First-principles data

With r2SCAN, we obtain for Zn5Sc in No. 191 a maximum ρλ over the transport axes of 14.1 ×10⁻¹⁶ Ω m². Calculations on GaMg4Ba5 in No. 123 with r2SCAN yield a maximum ρλ over the transport axes of 42.4 ×10⁻¹⁶ Ω m². Calculations on SnInPt4Ba2 in No. 164 with r2SCAN yield a maximum ρλ over the transport axes of 196 ×10⁻¹⁶ Ω m². Calculations on In9Zn2Y3 in No. 71 with r2SCAN yield a maximum ρλ over the transport axes of 32.9 ×10⁻¹⁶ Ω m². With r2SCAN, we obtain for Sn2InMg6 in No. 71 a maximum ρλ over the transport axes of 12.7 ×10⁻¹⁶ Ω m². Calculations on LaRu2IrB2 in Cmmm with r2SCAN yield a maximum ρλ over the transport axes of 17.2 ×10⁻¹⁶ Ω m². With r2SCAN, we obtain for Pd4TiHf2P4 in No. 6 a maximum ρλ over the transport axes of 302 ×10⁻¹⁶ Ω m². Calculations on Ga3MnCa3Ge2 in No. 189 with r2SCAN yield a maximum ρλ over the transport axes of 58.3 ×10⁻¹⁶ Ω m². Calculations on In3Y2Si in No. 25 with r2SCAN yield a maximum ρλ over the transport axes of 25.5 ×10⁻¹⁶ Ω m². With r2SCAN, we obtain for LaIrCN in P4/nmm a maximum ρλ over the transport axes of 18.9 ×10⁻¹⁶ Ω m². With r2SCAN, we obtain for Pd4YSi2 in No. 136 a maximum ρλ over the transport axes of 17.6 ×10⁻¹⁶ Ω m². Calculations on Sn2AlY in No. 123 with r2SCAN yield a maximum ρλ over the transport axes of 11.1 ×10⁻¹⁶ Ω m².